Within DFT-HSE06, the silicon–nitrogen complex (Si_Zr–N_O) in m-ZrO2 (charge 0, spin 1/2, on the O site with 4 Zr at a mean 2.21 Å, about C1 symmetry, nucleus: Zr with 6 O at 2.03 to 2.26 Å and 1 N at 2.46 Å, 2.46 Å from the atom with the most spin) (remark: this charge is never the stable one) is found to have a C_Q(⁹¹Zr) of 39.1 MHz, a quadrupolar asymmetry parameter η_Q of 0.67, a local spin population from Voronoi analysis of 0.003 electrons, a p-projected spin magnetization within the atom's PAW sphere of 0.001 electrons and a d-projected spin magnetization within the atom's PAW sphere of -0.002 electrons.